{"formula": "Lu₂O₂IBr", "sg": "P2₁/m", "xc": "HSEsol", "calculated minimum vertical gap between the valence and conduction bands [eV]": 4.35, "calculated band gap with SOC [eV]": 4.20, "ρ_calc [g/cm^3]": 7.46, "decomposition energy (negative if stable) [meV per atom]": 6}
{"formula": "potassium germanium bromide", "sg": "P2₁/m", "xc": "HSE", "calculated minimum vertical gap between the valence and conduction bands [eV]": 3.94}
{"formula": "PtSeS", "sg": "Pca2₁", "xc": "HSE", "calculated minimum vertical gap between the valence and conduction bands [eV]": 2.20, "calculated band gap with SOC [eV]": 1.82}
{"formula": "CaEr₂Se₄", "sg": "P2/m", "xc": "HSE", "remark": "4f levels left out", "calculated minimum vertical gap between the valence and conduction bands [eV]": 1.87}
{"formula": "thallium dihydrogen phosphate", "sg": "P1", "xc": "HSE", "calculated minimum vertical gap between the valence and conduction bands [eV]": 5.72}
{"formula": "magnesium aluminum hydride", "sg": "P1", "xc": "HSE", "calculated minimum vertical gap between the valence and conduction bands [eV]": 4.43}
{"formula": "Tl₂SnBr₆", "sg": "Fm3̄m", "xc": "HSEsol", "calculated minimum vertical gap between the valence and conduction bands [eV]": 2.14, "calculated band gap with SOC [eV]": 2.03, "ρ_calc [g/cm^3]": 5.95, "decomposition energy (negative if stable) [meV per atom]": 10}
{"formula": "Cs2SiF6", "sg": "Fm-3m", "xc": "r²SCAN", "calculated minimum vertical gap between the valence and conduction bands [eV]": 8.09}